First-principles data

| Crystal | System | Functional | Mean coordination bond length ⟨V–O(carboxyl)⟩ [Å] | Average V–O(oxo) bond length [Å] | d_avg(V–OH) [Å] | Mean V–O(H2O) bond length [Å] | Number of H-bonds donated to outer-shell waters | Number of H-bonds accepted from outer-shell waters |
|---|---|---|---|---|---|---|---|---|
| aqueous [VO(C2H3O2)(OH)2(H2O)] | octahedral, singlet, ligand bound by 2 carboxyl O; ligand, in any protonation state: acetate | B3LYP-D4/C-PCM with 12 explicit outer waters | 2.119 | 1.576 | 1.781 | 2.380 | 4 | 5 |
| [VO(C2O4)(OH)(H2O)2](aq) | octahedral, singlet, ligand bound by 2 carboxyl O; ligand, in any protonation state: oxalate | B3LYP-D4/C-PCM with 12 explicit outer waters | 1.975 | 1.580 | 1.759 | 2.144 | 5 | 4 |